DFT results

Calculations on interstitial H in the subsurface of ferromagnetic Ni(111) (hydrogen overlayer of 14.7 atoms/nm² (7 per cell), most loosely bound atom at its most stable interstitial site 2.15–4.3 Å deep, others left adsorbed) with rev-vdW-DF2 (remark: this method missed its lab check on pure metals) yield an energy relative to adsorbed H of 0.61 eV. Calculations on Pd(111) with subsurface interstitial H (hydrogen overlayer of 10.1 atoms/nm² (6 per cell), most loosely bound atom at its most stable interstitial site 2.15–4.3 Å deep, others left adsorbed) with RPBE on rescaled rev-vdW-DF2 geometries (remark: the same calculation in rev-vdW-DF2 missed its lab check on pure metals) yield an energy relative to adsorbed H of 0.40 eV. Calculations on subsurface interstitial H under the Mo(100) surface (the most weakly bound atom of an adsorbed layer of 15.1 H atoms/nm² (12 per cell), with the others left on the surface, most stable site up to 2.15 Å deep) with r2SCAN+rVV10 on rescaled rev-vdW-DF2 geometries (remark: the same calculation in rev-vdW-DF2 missed its lab check on pure metals) yield an energy relative to adsorbed H of 1.00 eV. With RPBE on rescaled rev-vdW-DF2 geometries, we obtain for interstitial H in the subsurface region of the Mo/Si-terminated tetragonal MoSi2(110) surface (least tightly bound of 5 adsorbed H per cell (9.3 per nm²), incorporated at its most favorable site up to 2.15 Å into the slab, with the others kept on the surface) (remark: the same calculation in rev-vdW-DF2 missed its lab check on pure metals; reference state: metastable, as a structure with two adatoms bonded lies lower) an energy relative to adsorbed H of 1.10 eV.